Q: What does GGA-PBEsol give for the (11-20) surface of Nb4C3 in R-3m (7.8 Å film)?
A: The specific surface energy is 3.50 J m⁻².

Task: estimate the PET-OMAD-S (machine-learned potential) result for the (11-20) facet of TiS in P-6m2, #187 (8.1 Å film).
Answer: specific surface energy 1.77 J m⁻²

Q: What does GGA-PBE give for the (010) facet of MnP-type PtSi (7.3 Å film)?
A: The specific surface energy is 1.42 J m⁻².

Task: estimate the r²SCAN+D4 result for the (100) facet of MgO in P42/mnm, #136 (8.3 Å film) (remark: doubtful: it includes the strain energy of another functional's geometry).
Answer: specific surface energy 1.05 J m⁻²
When MgO (Fm-3m) is measured, the surface energy is 1.2 J/m² ((100) face, fracture energy, fracture experiments).

Q: What does GGA-PBEsol give for the (100) surface of Ga3NSb2 in I-4m2 (5.8 Å film)?
A: The specific surface energy is 0.42 J m⁻².

Task: estimate the PET-OMat-S (machine-learned potential) result for the (010) facet of NaCoO2 in Pmmn, #59 (4.3 Å film).
Answer: specific surface energy 0.27 J m⁻²

Q: What does LDA give for the (11-20) facet of Ni4InSb in P-6m2, #187 (4.3 Å film) (remark: doubtful: it includes the strain energy of another functional's geometry)?
A: The specific surface energy is 1.44 J m⁻².

Task: estimate the LDA result for the (001) facet of TiVSi4 in P2/c, #13 (8.1 Å film) (remark: doubtful: it includes the strain energy of another functional's geometry).
Answer: specific surface energy 2.64 J m⁻²